Calculated properties

We ran r2SCAN+rVV10 with HSE06 band edges on the C15 PrMg₂ (100)/orthorhombic Zn₂SnO₄ (001) [spinel (100)] interface (remark: this method failed a lab check: a barrier's change between two metals on one substrate; 4f levels left out) and found that its n-SBH is -0.70 eV and its p-SBH is 3.51 eV.

We ran r2SCAN+rVV10 with HSE06 band edges on the hexagonal Zr (0001)/rhombohedral RbLuO₂ (0001) interface (remark: this method failed a lab check: a barrier's change between two metals on one substrate) and found that its n-SBH is 4.42 eV and its p-SBH is 0.75 eV.

We ran r2SCAN with HSE06 band edges on the CoSi₂/Si (001) interface, with Ga segregated at the interface (remark: this method failed its lab check) and found that its n-SBH is 0.63 eV and its p-SBH is 0.49 eV.

When the ZrIr₃/Ga₂AsSb (001) interface is calculated with r2SCAN with HSE06 band edges (remark: this method failed its lab check), the n-SBH is 0.20 eV and the p-SBH is 0.21 eV.

We ran r2SCAN+rVV10 with HSE06 band edges on the Rh (110)/1L MoSi₂N₄ contact (remark: this method failed a lab check: a barrier's change between two contacts, against spectra) and found that its n-SBH is 0.204 eV and its p-SBH is 2.173 eV.

When Ru(0001) on LiTaO3(10−10) (lithium niobate structure) is calculated with r2SCAN+rVV10 with HSE06 band edges, the n-SBH is 1.65 eV.

When ScAg4 on InAlAs2(110) is calculated with r2SCAN with HSE06 band edges (remark: this method failed its lab check), the n-SBH is 0.14 eV and the p-SBH is 1.22 eV.

We ran r2SCAN+rVV10 with HSE06 band edges on the hexagonal WC (112̄0)/olivine-type Ca₂GeO₄ (010) interface (remark: this method failed a lab check: a barrier's change between two metals on one substrate) and found that its n-SBH is 0.97 eV and its p-SBH is 4.48 eV.

When interstitial H at the NiSi(100)/Si(111) interface (1.3×10¹⁴/cm²) is calculated with r2SCAN (remark: an idealized interface; this method failed its lab check), the Schottky barrier height for electrons is 0.28 eV and the ΦBp is 0.49 eV.

We ran r2SCAN+rVV10 with HSE06 band edges on the trigonal Co₂AlSi₂ (011̄1)/half-Heusler LiAlSi (100) interface (remark: this method failed a lab check: a barrier's change between two metals on one substrate) and found that its n-SBH is 0.28 eV and its p-SBH is 0.18 eV.

When the cubic PdCu₃ (100)/hexagonal GaS (0001) interface is calculated with r2SCAN+rVV10 with HSE06 band edges (remark: this method failed a lab check: a barrier's change between two metals on one substrate), the n-SBH is 0.55 eV and the p-SBH is 1.73 eV.

We ran r2SCAN with HSE06 band edges on HfRh on InP(110) (remark: this method failed its lab check) and found that its n-SBH is 0.29 eV and its p-SBH is 1.05 eV.